At the r2SCAN ΔSCF level, a defect pair of a substitutional sulfur impurity at the oxygen site and a substitutional tin impurity at the hafnium site in m-hafnia (charge 0, on the O site with 3 Hf at 2.04 to 2.14 Å, atom: Sn with 5 O at 2.01 to 2.20 Å and 1 S at 2.31 Å, part of the defect) (remark: such values missed their lab check, which had only other elements) shows a core-level Sn 3d binding-energy shift (relative to Sn on Hf's site at charge 0) of -0.23 eV, an initial-state part of the Sn 3d shift (relative to Sn on Hf's site at charge 0) of -0.07 eV and a final-state (screening) part of the Sn 3d shift (relative to Sn on Hf's site at charge 0) of -0.16 eV.
According to HSE06 ΔSCF on r2SCAN geometries, a defect pair of a substitutional tin impurity at the indium site and the hydrogen interstitial in CuAu-type In0.5Ga0.5As (In and Ga in alternate (001) planes (the real alloy is mostly random), charge 0, atom: Sn with 1 H at 1.83 Å and 4 As at 2.61 to 2.88 Å, part of the defect) (remark: such values missed their lab check, which had only other elements; one k-point can split like atoms by about 0.3 eV) has a core-level Sn 3d binding-energy shift (relative to Sn on In's site at charge +1) of -0.67 eV.
At the r2SCAN ΔSCF level, B on C's site next to Sn on C's site in C in Fd-3m (charge +1, atom: Sn with 6 C at 1.90 to 2.48 Å and 1 B at 2.01 Å, part of the defect) (remark: such values missed their lab check, which had only other elements; one k-point can split like atoms by about 0.3 eV) shows a core-level Sn 3d binding-energy shift (relative to Sn on C's site at charge 0) of 1.82 eV, an initial-state part of the Sn 3d shift (relative to Sn on C's site at charge 0) of 1.89 eV and a final-state (screening) part of the Sn 3d shift (relative to Sn on C's site at charge 0) of -0.07 eV.